Computed values

Compound, Space group, Theory, Result
calcium gold silicide (CaAu2Si2), I4/mmm, r2SCAN, density of states at the Fermi level with spin-orbit coupling 0.26 per eV per atom
Zr4TaAl3 intermetallic, I4/mcm, r2SCAN, density of states at the Fermi level with spin-orbit coupling 0.60 per eV per atom; binding energy per atom relative to free atoms (SOC included) 5.49 eV atom⁻¹
Sc3Ir2CuAl3, P-62m, r2SCAN, density of states at the Fermi level with spin-orbit coupling 0.61 per eV per atom; binding energy per atom relative to free atoms (SOC included) 5.19 eV atom⁻¹
MnIrGa, Pnma, r2SCAN, density of states at the Fermi level with spin-orbit coupling 0.34 per eV per atom
La4SiAsTe2, P2/m, r2SCAN+rVV10, density of states at the Fermi level with spin-orbit coupling 0.31 per eV per atom
RbPa3S6, P21/m, r2SCAN+rVV10, density of states at the Fermi level with spin-orbit coupling 0.68 per eV per atom
Mg3IrPd2Sn3 intermetallic, P-62m, r2SCAN, density of states at the Fermi level with spin-orbit coupling 0.34 per eV per atom
copper iridium sulfide (Cu2IrS4), Imma, r2SCAN, density of states at the Fermi level with spin-orbit coupling 0.64 per eV per atom; binding energy per atom relative to free atoms (SOC included) 4.03 eV atom⁻¹
La3AuZn intermetallic, Cmcm, r2SCAN, density of states at the Fermi level with spin-orbit coupling 0.74 per eV per atom
Cl6 Cu1 Ge1 Tl2, Fm-3m, r2SCAN, density of states at the Fermi level with spin-orbit coupling 0.13 per eV per atom
TiV4W3 intermetallic, P4/mmm, r2SCAN, density of states at the Fermi level with spin-orbit coupling 1.00 per eV per atom; binding energy per atom relative to free atoms (SOC included) 5.78 eV atom⁻¹
Ni3Pt2Cu3, Pmmm, r2SCAN, density of states at the Fermi level with spin-orbit coupling 0.78 per eV per atom; binding energy per atom relative to free atoms (SOC included) 4.53 eV atom⁻¹
barium platinum gold germanide (Ba2PtAu3Ge4), P-4m2, r2SCAN, density of states at the Fermi level with spin-orbit coupling 0.50 per eV per atom
indium titanium telluride (InTi5Te8), C2/m, r2SCAN+rVV10, density of states at the Fermi level with spin-orbit coupling 0.39 per eV per atom
francium thallium bromide (Fr2TlBr4), I4/mmm, r2SCAN+rVV10, density of states at the Fermi level with spin-orbit coupling 0.13 per eV per atom
Th6Mn23 intermetallic, Fm-3m, r2SCAN, density of states at the Fermi level with spin-orbit coupling 0.57 per eV per atom
thallium nickel sulfide (TlNi2S2), I4/mmm, r2SCAN, density of states at the Fermi level with spin-orbit coupling 0.67 per eV per atom
PtAg5 intermetallic, P4/mmm, r2SCAN, density of states at the Fermi level with spin-orbit coupling 0.33 per eV per atom
V4Ir5Al, P4/mmm, r2SCAN, density of states at the Fermi level with spin-orbit coupling 0.64 per eV per atom; binding energy per atom relative to free atoms (SOC included) 6.05 eV atom⁻¹
HfCuAu intermetallic, P4/mmm, r2SCAN, density of states at the Fermi level with spin-orbit coupling 0.31 per eV per atom
SrAu2 intermetallic, I41/amd, r2SCAN, density of states at the Fermi level with spin-orbit coupling 0.36 per eV per atom
ThCo, Cmcm, r2SCAN, density of states at the Fermi level with spin-orbit coupling 0.65 per eV per atom
Y2Ir3Ga, P63/mmc, r2SCAN, density of states at the Fermi level with spin-orbit coupling 0.51 per eV per atom
PtAu4Zn5 intermetallic, P4/mmm, r2SCAN, density of states at the Fermi level with spin-orbit coupling 0.27 per eV per atom